At the r²SCAN+rVV10 level, a 5-layer stack of BN in Ab Ba Ac Cb Bc stacking (sites lettered from the bottom, anions in capitals) (remark: not checked against measurements) shows a binding energy per interface between layers of 21.43 meV/Å², an electrostatic potential offset between vacuum plateaus (top minus bottom) of 249.3 mV and a P_2D (out of plane, positive upward) of 2.207 pC/m.
According to r²SCAN+rVV10, an antiparallel bilayer of H-MoTe2 sliding from AbA BaB to AbA CbC stacking (sites lettered from the bottom, anions in capitals) (remark: not checked against measurements) has an interlayer Eb (AbA BaB) of 22.18 meV/Å², a barrier height ΔE for sliding out of the AbA BaB registry of 39.36 meV per unit cell, a sliding barrier per area (initial stacking AbA BaB) of 3.635 meV/Å², an energy barrier to leaving the AbA CbC stacking order by sliding of 2.87 meV per unit cell and a maximum interlayer shear stress for sliding out of AbA BaB stacking of 672 MPa.
According to LDA, a 5-layer stack of MoS2 in AbA BcB CbC BcB AbA stacking (sites lettered from the bottom, anions in capitals) (remark: not checked against measurements; the LDA lacks long-range dispersion) has a binding energy per interface between layers of 12.73 meV/Å².
At the r²SCAN+rVV10 level, a 5-layer stack of WSe2 in AbA BcB CbC AcA CaC stacking (sites lettered from the bottom, anions in capitals) (remark: not checked against measurements) shows a binding energy per interface between layers of 22.21 meV/Å², an electrostatic potential offset between vacuum plateaus (top minus bottom) of 0.6 mV and a P_2D (out of plane, positive upward) of 0.005 pC/m.
At the rev-vdW-DF2 level, an antiparallel bilayer of WS2 sliding from AbA BaB to AbA CbC stacking (sites lettered from the bottom, anions in capitals) (remark: not checked against measurements; sensitive to the choice of valence shells) shows an interlayer Eb (AbA BaB) of 22.59 meV/Å², a barrier height ΔE for sliding out of the AbA BaB registry of 23.84 meV per unit cell, a sliding barrier per area (initial stacking AbA BaB) of 2.739 meV/Å², an energy barrier to leaving the AbA CbC stacking order by sliding of 4.77 meV per unit cell and a maximum interlayer shear stress for sliding out of AbA BaB stacking of 605 MPa.